Computed values

free-standing (0001) film of 6 cation layers cut from hexagonal (P-3m1) La2O3, indexed on a 3.9 × 3.9 × 6.1 Å cell, 2×2 cell, bare, doped with 1 Si for La and 1 N for O per 53 Å² cell, dopants in the second cation layer by r2SCAN+rVV10 (remark: not checked against measurements) → mean bond-vector displacement upon doping in cation plane 1 from the face nearest the dopants 0.31 Å, mean bond-vector displacement upon doping in cation plane 2 from the face nearest the dopants 0.59 Å, mean bond-vector displacement upon doping in cation plane 3 from the face nearest the dopants 0.18 Å, mean bond-vector displacement upon doping in cation plane 4 from the face nearest the dopants 0.06 Å, mean bond-vector displacement upon doping in cation plane 5 from the face nearest the dopants 0.04 Å, mean bond-vector displacement upon doping in cation plane 6 from the face nearest the dopants 0.04 Å
isolated slab with 6 metal-atom layers built from bulk P21/c HfO2 in the (111) orientation, 2 Hf of the second cation layer replaced by La, with 1 O vacancy, per 49 Å² cell, no adsorbates by r2SCAN+rVV10 (remark: not checked against measurements) → mean bond-vector displacement upon doping in cation plane 1 from the face nearest the dopants 0.85 Å, mean bond-vector displacement upon doping in cation plane 2 from the face nearest the dopants 0.52 Å, mean bond-vector displacement upon doping in cation plane 3 from the face nearest the dopants 0.20 Å, mean bond-vector displacement upon doping in cation plane 4 from the face nearest the dopants 0.09 Å, mean bond-vector displacement upon doping in cation plane 5 from the face nearest the dopants 0.04 Å, mean bond-vector displacement upon doping in cation plane 6 from the face nearest the dopants 0.02 Å
a free-standing (-111) film of 6 cation layers cut from monoclinic (P21/c) ZrO2, with 2 H2O taken up on each face, doped with 1 Sr for Zr and 1 O vacancy per 44 Å² cell, dopants in the outermost cation layer by r2SCAN+rVV10 (remark: not checked against measurements; includes a lasting rearrangement of the host) → mean bond-vector displacement upon doping in cation plane 1 from the face nearest the dopants 0.52 Å, mean bond-vector displacement upon doping in cation plane 2 from the face nearest the dopants 0.10 Å, mean bond-vector displacement upon doping in cation plane 3 from the face nearest the dopants 0.04 Å, mean bond-vector displacement upon doping in cation plane 4 from the face nearest the dopants 0.02 Å, mean bond-vector displacement upon doping in cation plane 5 from the face nearest the dopants 0.01 Å, mean bond-vector displacement upon doping in cation plane 6 from the face nearest the dopants 0.00 Å
a free-standing (111) film of 6 cation layers cut from monoclinic (P21/c) Hf0.5Zr0.5O2, Hf and Zr in alternate planes, bare, doped with 2 N for O and 1 O vacancy per 49 Å² cell, dopants in the second cation layer by r2SCAN+rVV10 (remark: not checked against measurements; includes a lasting rearrangement of the host) → mean bond-vector displacement upon doping in cation plane 1 from the face nearest the dopants 0.68 Å, mean bond-vector displacement upon doping in cation plane 2 from the face nearest the dopants 0.25 Å, mean bond-vector displacement upon doping in cation plane 3 from the face nearest the dopants 0.06 Å, mean bond-vector displacement upon doping in cation plane 4 from the face nearest the dopants 0.02 Å, mean bond-vector displacement upon doping in cation plane 5 from the face nearest the dopants 0.01 Å, mean bond-vector displacement upon doping in cation plane 6 from the face nearest the dopants 0.00 Å
isolated GaN(0001) slab of 7 cation planes built from the P6_3mc wurtzite phase, 2×2 periodicity with 3 × (OH⁻ on the positive-polarization face + H⁺ on the negative-polarization face), Al_Ga doping of 1 per 35 Å² cell in the outermost cation layer at the positive-polarization face by r2SCAN+rVV10 (remark: not checked against measurements) → mean change on doping in the bond vectors of cation layer 1, counted from the polarization's positive face 0.07 Å, mean change on doping in the bond vectors of cation layer 2, counted from the polarization's positive face 0.02 Å, mean change on doping in the bond vectors of cation layer 3, counted from the polarization's positive face 0.00 Å, mean change on doping in the bond vectors of cation layer 4, counted from the polarization's positive face 0.00 Å, mean change on doping in the bond vectors of cation layer 5, counted from the polarization's positive face 0.00 Å, mean change on doping in the bond vectors of cation layer 6, counted from the polarization's positive face 0.00 Å
isolated slab with 6 metal-atom layers built from bulk ferroelectric Pca21 ZrO2 in the (111) orientation, polar axis c, with 1 × (OH⁻ added on the positive face and H⁺ added on the negative face), doped with 1 La for Zr and 1 interstitial H per 46 Å² cell, dopants in the middle layers by r2SCAN+rVV10 (remark: not checked against measurements) → mean change on doping in the bond vectors of cation layer 1, counted from the polarization's positive face 0.01 Å, mean change on doping in the bond vectors of cation layer 2, counted from the polarization's positive face 0.02 Å, mean change on doping in the bond vectors of cation layer 3, counted from the polarization's positive face 0.10 Å, mean change on doping in the bond vectors of cation layer 4, counted from the polarization's positive face 0.23 Å, mean change on doping in the bond vectors of cation layer 5, counted from the polarization's positive face 0.07 Å, mean change on doping in the bond vectors of cation layer 6, counted from the polarization's positive face 0.02 Å
T-phase (P42/nmc) HfO2 (101) film with 6 layers of metal ions and vacuum on both sides, 3.6 × 3.6 × 5.2 Å indexing cell, p(1×2), bare, 2 Y_Hf with 1 V_O per 89 Å² cell, surface-cation-layer dopants by r2SCAN+rVV10 (remark: not checked against measurements; the doped film is only metastable) → mean bond-vector displacement upon doping in cation plane 1 from the face nearest the dopants 0.51 Å, mean bond-vector displacement upon doping in cation plane 2 from the face nearest the dopants 0.32 Å, mean bond-vector displacement upon doping in cation plane 3 from the face nearest the dopants 0.21 Å, mean bond-vector displacement upon doping in cation plane 4 from the face nearest the dopants 0.14 Å, mean bond-vector displacement upon doping in cation plane 5 from the face nearest the dopants 0.12 Å, mean bond-vector displacement upon doping in cation plane 6 from the face nearest the dopants 0.12 Å
a free-standing (0001) film of 7 cation layers cut from wurtzite (P63mc) ZnO, 2×2 cell, with 2 × (OH⁻ added on the positive face and H⁺ added on the negative face), doped with 1 Be for Zn per 36 Å² cell, dopants in the outermost cation layer at the polarization's negative face by r2SCAN+rVV10 (remark: not checked against measurements) → mean change on doping in the bond vectors of cation layer 1, counted from the polarization's positive face 0.00 Å, mean change on doping in the bond vectors of cation layer 2, counted from the polarization's positive face 0.00 Å, mean change on doping in the bond vectors of cation layer 3, counted from the polarization's positive face 0.01 Å, mean change on doping in the bond vectors of cation layer 4, counted from the polarization's positive face 0.01 Å, mean change on doping in the bond vectors of cation layer 5, counted from the polarization's positive face 0.02 Å, mean change on doping in the bond vectors of cation layer 6, counted from the polarization's positive face 0.05 Å